Computed values

Calculations on PdAuAg4 (C2/m) with optPBE-vdW (remark: doubtful: it includes the strain energy of another functional's geometry) yield a heat of formation of -0.06 eV/atom.
Calculations on the VMnAl2(110) surface (F-43m) (film thickness 4.1 Å) with r2SCAN (remark: doubtful) yield an average nearest-neighbor distance of 2.595 Å, a geometric slab thickness excluding atomic radii of 3.099 Å and a closest atom–atom distance of 2.554 Å.
Calculations on YScSn (P4/nmm) with SevenNet-0 (machine-learned potential) yield a c44 of 16.98 GPa, a Poisson's ratio (Voigt–Reuss–Hill average) of 0.393, a longitudinal wave speed cL in a polycrystal of 4.146 km/s, a polycrystalline transverse sound velocity of 1.742 km/s and an elastic Debye temperature θD of 195.5 K.
Calculations on a neutral Cu-site vacancy (VCu) (next to 2 Al and 10 Cu) in Cu7Al (Fm-3m) (Cu-rich case, periodic cell with 32 atoms) with LDA (remark: doubtful: it includes the strain energy of another functional's geometry) yield a formation enthalpy of 1.35 eV.